DFT results

| formula | space group | case | method | remark | result |
|---|---|---|---|---|---|
| a-InGaZnO₄ with 6.9 surface OH sites per nm² | - | band of the Ga-O stretch of OH bonded to Ga and In (one mode per cell) at the reacting site after the step O-SiH2(NHtBu)* + H2O → O-SiH2(OH)* + tBuNH2 (earlier: SiH2(NHtBu)2 binds at O-H and loses NHtBu as tBuNH2), 1.2 nm² per periodic cell | GGA-PBEsol | such values missed their lab check in r2SCAN+rVV10; one small patch, and a learned potential made the glass; the product may have lower forms | wave number (harmonic) 531 1/cm |
| Si-H bond oxidation of an edge Si(OH)-H on an H-terminated ten-silicon cage cluster representing Si(100), by aqueous H₂O₂ with NH₃ | - | 3 extra waters included explicitly, relative to the preassociated etchant at 1 M, multistep oxidation path | ωB97M-V/C-PCM//B3LYP-D4 | this method missed its lab check; the change with temperature is unreliable; probably too high, as this functional overestimates saddles with a long O-O bond | log₁₀(k_TST/s⁻¹) per bond (80 °C, [preassociated etchant] = 1 M) -1.1 |
| vacancy diffusion on the Ni sublattice along the (101) twin boundary of MnP-type NiSi | - | - | RPBE | not checked against measurements | segregation energy relative to the same defect in bulk NiSi (negative = favourable) -0.09 eV |
| MeOH adsorbed on bare anatase TiO2(001) | - | coverage 0.78 per nm², reacted: split into CH3O (on Ti) and H (on O), 1 O-H bond opened | rev-vdW-DF2//r2SCAN+rVV10 | the real surface's reconstruction is left out; the surface is metastable, as it has a lower form; other products may be lower | E_ads for reactive adsorption from the gas phase (negative if exothermic) -2.11 eV |
| elementary step SiH₂I₂* → SiHI₂* + H* on the Pt-precovered (17.7 per nm²) Si-terminated PtSi(011) surface, axes b < a < c | - | slab cell with a surface area of 1.58 nm² | harmonic transition-state theory on rev-vdW-DF2 | this method missed its lab check on clean surfaces' barriers; a pose with a barely broken bond is lower; an adsorbed state may be short-lived; the saddle is mainly another motion than the bond's breaking | log10 kb (s⁻¹ per site, unit coverages) at 300 °C 2.3 |
| (101)-oriented α-cristobalite SiO₂ with a single-silanol surface concentration of 4.9 × 10¹⁴ cm⁻² | - | Si atom (in Cl2Si; bonded to 2 Cl, and to 2 O of the surface) of the adsorbed product of the step O-H* + O-SiCl3* → (O)2SiCl2* + HCl (earlier: SiCl4 binds at O-H and loses Cl as HCl), coverage 0.61 × 10¹⁴ cm⁻² | PBEsol ΔSCF on r2SCAN+rVV10 geometries | not checked against measurements; the product may have lower forms | ΔBE(Si 2p3/2) vs. gas-phase SiCl₄ (reference Si bonded to 4 Cl) -0.59 eV |
| W | Im-3m | ordered alloy with Zr on 1 of 16 W sites, neutral W15Zr cell of symmetry Pm-3m | r²SCAN | good to about 1 Å³ | volume difference from the pure host crystal per zirconium atom 4.0 Å^3 |
| amorphous SiOCN network in which 11% of the atoms are hydrogen (simulation cell Si₄₀O₄₀N₁₈C₁₀H₁₄) | - | reaction Si-C + HCl → Si-Cl + H-C of one molecule with one Si-C bond, single bond site chosen for a low-lying transition state (Si–C, 2.03 Å), Si attacked with 1 O, 1 N and 2 C bonded, C leaving with 4 Si bonded at 99°, 115° and 116° to the bond | r2SCAN+rVV10 | not checked against measurements; the glass is a bond-switching model | energy of the pre-reaction complex relative to the gas-phase molecule and the bare glass -0.56 eV |